Compound & Case & Functional & Remark & Mean harmonic wavenumber weighted by IR intensity [1/cm] & Harmonic wavenumber after deuteration (H → D) [1/cm] \\
\hline
α-cristobalite SiO2(101) with 4.9 single silanols per nm² & band of the bend of OH bonded to Hf and Si (mixed with the Si-O stretch of O bonded to Hf and Si; 2 modes per cell) at the reacting site after the step O-HfI3* + NH3 → O-HfI2(NH2)* + HI (earlier: HfI4 binds at O-H and loses I as HI), 1.6 nm² cell & r2SCAN+rVV10 & such values missed their lab check in r2SCAN+rVV10; the product may have lower forms & 1039 & 962 \\